Simulation summary

Compound, Functional, Remark, Energy of the defect at the boundary minus that of the same defect in bulk MoSi2 [eV]
diffusion of the pair of substitutional Cu and a vacancy on Si sites along the (211) twin boundary in C11b MoSi2, r²SCAN, not checked against measurements, -1.89